Simulation summary

Within r²SCAN+U, Ca1 O6 Pu1 Y1 (P3̄1c, No. 163) is found to have a Pu–O nearest-neighbor distance of 2.00 Å, an Y–O nearest-neighbor distance of 2.26 Å and a Ca–O nearest-neighbor distance of 2.42 Å.
Fe14 V1 Zn1 (Cmmm, No. 65) was studied in r2SCAN meta-GGA, where its NN Fe–Fe separation equals 2.46 Å, its Fe–Zn nearest-neighbor distance equals 2.49 Å and its V–Fe nearest-neighbor distance equals 2.49 Å.
Within r2SCAN meta-GGA, Co1 Y3 Zn1 (P1̄, No. 2) is found to have a NN Co–Co separation of 2.22 Å, a NN Zn–Zn separation of 2.57 Å and an Y–Co nearest-neighbor distance of 2.77 Å.
RbNa2CeBr6 (R3) was studied in r²SCAN+U, where its Na–Br nearest-neighbor distance equals 2.92 Å, its Ce–Br nearest-neighbor distance equals 2.93 Å and its Rb–Br nearest-neighbor distance equals 3.34 Å.
Within r2SCAN meta-GGA, Y5PtAu4 (P4/mmm) is found to have an Y–Pt nearest-neighbor distance of 3.03 Å and an Y–Au nearest-neighbor distance of 3.09 Å.
Within r2SCAN meta-GGA, Fe1 Mo3 N1 Ni1 (P2₁3, No. 198) is found to have a Mo–N nearest-neighbor distance of 2.09 Å and a Fe–Ni nearest-neighbor distance of 2.47 Å.
Hf1 Rh5 Zr2 (Pbam, No. 55) was studied in r2SCAN meta-GGA, where its Hf–Rh nearest-neighbor distance equals 2.64 Å and its Zr–Rh nearest-neighbor distance equals 2.69 Å.
Within r²SCAN+rVV10, Cl7 Cs1 Sb2 (P1̄, No. 2) is found to have a Sb–Cl nearest-neighbor distance of 2.42 Å and a Cs–Cl nearest-neighbor distance of 3.44 Å.
Within r²SCAN+U, Ag2 Cl8 Tl1 U1 (P1̄, No. 2) is found to have an Ag–Cl nearest-neighbor distance of 2.49 Å, a U–Cl nearest-neighbor distance of 2.52 Å and a Tl–Cl nearest-neighbor distance of 3.11 Å.
Within r2SCAN meta-GGA, Ge3 Hf4 Mo1 (I4/mcm, No. 140) is found to have a NN Ge–Ge separation of 2.64 Å, a NN Mo–Mo separation of 2.64 Å, a Mo–Ge nearest-neighbor distance of 2.67 Å and a Hf–Ge nearest-neighbor distance of 2.77 Å.
As2 La1 Zn2 (P3̄m1, No. 164) was studied in r2SCAN meta-GGA, where its Zn–As nearest-neighbor distance equals 2.54 Å and its La–As nearest-neighbor distance equals 3.12 Å.
Within r2SCAN meta-GGA, K4 La1 Np3 O12 (Im3̄m, No. 229) is found to have a Np–O nearest-neighbor distance of 1.97 Å, a La–O nearest-neighbor distance of 2.36 Å and a K–O nearest-neighbor distance of 3.06 Å.
SrCaMn2O6 (Cmmm) was studied in r²SCAN+U, where its Mn–O nearest-neighbor distance equals 1.87 Å, its Ca–O nearest-neighbor distance equals 2.47 Å and its Sr–O nearest-neighbor distance equals 2.53 Å.
CoMnS2 (P-4m2) was studied in r²SCAN+rVV10, where its Co–S nearest-neighbor distance equals 2.33 Å and its Mn–S nearest-neighbor distance equals 2.33 Å.
Sm3BiO3 (C2/m) was studied in r2SCAN meta-GGA, where its Sm–O nearest-neighbor distance equals 2.26 Å and its Sm–Bi nearest-neighbor distance equals 3.28 Å.
Within r2SCAN meta-GGA, Hf1 Ru5 Ta4 (P4/mmm, No. 123) is found to have a Ta–Ru nearest-neighbor distance of 2.70 Å and a Hf–Ru nearest-neighbor distance of 2.81 Å.
Al3 Cs1 O20 P6 (Aea2, No. 41) was studied in r2SCAN meta-GGA, where its P–O nearest-neighbor distance equals 1.48 Å, its Al–O nearest-neighbor distance equals 1.72 Å and its Cs–O nearest-neighbor distance equals 3.05 Å.
Within r2SCAN meta-GGA, Ag2 Ca1 F8 Ti1 (P2/m, No. 10) is found to have a Ti–F nearest-neighbor distance of 1.86 Å, a Ca–F nearest-neighbor distance of 2.17 Å and an Ag–F nearest-neighbor distance of 2.34 Å.
Within r²SCAN+rVV10, C12H7CuN6O2 (P21) is found to have a N–H nearest-neighbor distance of 1.03 Å, a C–H nearest-neighbor distance of 1.09 Å, a C–N nearest-neighbor distance of 1.15 Å, a C–O nearest-neighbor distance of 1.22 Å, a NN C–C separation of 1.38 Å and a Cu–N nearest-neighbor distance of 1.91 Å.
Ge2 Np1 Rh2 (I4/mmm, No. 139) was studied in r2SCAN meta-GGA, where its Rh–Ge nearest-neighbor distance equals 2.45 Å and its Np–Ge nearest-neighbor distance equals 3.20 Å.
C1 V3 (Cmcm, No. 63) was studied in r2SCAN meta-GGA, where its V–C nearest-neighbor distance equals 2.13 Å.
Within r²SCAN+rVV10, In4 Mn1 Se8 Sn1 (R3m, No. 160) is found to have an In–Se nearest-neighbor distance of 2.63 Å, a Mn–Se nearest-neighbor distance of 2.66 Å and a Sn–Se nearest-neighbor distance of 2.71 Å.
Within r2SCAN meta-GGA, Au1 Ni2 Zn8 (C2/m, No. 12) is found to have a Ni–Zn nearest-neighbor distance of 2.48 Å, a NN Zn–Zn separation of 2.56 Å and an Au–Zn nearest-neighbor distance of 2.72 Å.
Al3 Cu1 Y2 Zn4 (P4̄m2, No. 115) was studied in r2SCAN meta-GGA, where its Zn–Al nearest-neighbor distance equals 2.42 Å, its Cu–Zn nearest-neighbor distance equals 2.48 Å and its Y–Al nearest-neighbor distance equals 3.16 Å.
Within r2SCAN meta-GGA, Ag2 Ga9 Y3 (Immm, No. 71) is found to have a NN Ga–Ga separation of 2.50 Å, an Ag–Ga nearest-neighbor distance of 2.59 Å and an Y–Ga nearest-neighbor distance of 3.10 Å.
Within r2SCAN meta-GGA, Au4 Ba2 Ga3 Zn1 (P4̄m2, No. 115) is found to have an Au–Ga nearest-neighbor distance of 2.65 Å, an Au–Zn nearest-neighbor distance of 2.67 Å and a Ba–Zn nearest-neighbor distance of 3.47 Å.
Sb1 Sc3 Se2 (C2/c, No. 15) was studied in r2SCAN meta-GGA, where its Sc–Se nearest-neighbor distance equals 2.73 Å and its Sc–Sb nearest-neighbor distance equals 2.84 Å.
Within r2SCAN meta-GGA, TaCo4Al5 (P4/mmm) is found to have a Co–Al nearest-neighbor distance of 2.44 Å and a NN Ta–Ta separation of 2.84 Å.
Within r2SCAN meta-GGA, Pd2 Si1 Yb1 (Pnma, No. 62) is found to have a Pd–Si nearest-neighbor distance of 2.48 Å and an Yb–Si nearest-neighbor distance of 2.94 Å.
LiTlTc2O8 (C2/m) was studied in r2SCAN meta-GGA, where its Tc–O nearest-neighbor distance equals 1.70 Å, its Li–O nearest-neighbor distance equals 2.03 Å and its Tl–O nearest-neighbor distance equals 2.84 Å.
Within r2SCAN meta-GGA, Ca3 Cu1 Sn3 (C2/m, No. 12) is found to have a Cu–Sn nearest-neighbor distance of 2.66 Å, a NN Sn–Sn separation of 2.89 Å and a Ca–Sn nearest-neighbor distance of 3.20 Å.
Within r²SCAN+rVV10, Al1 Cs1 Na2 Sb2 (Ibam, No. 72) is found to have an Al–Sb nearest-neighbor distance of 2.73 Å, a Na–Sb nearest-neighbor distance of 2.97 Å and a NN Cs–Cs separation of 3.69 Å.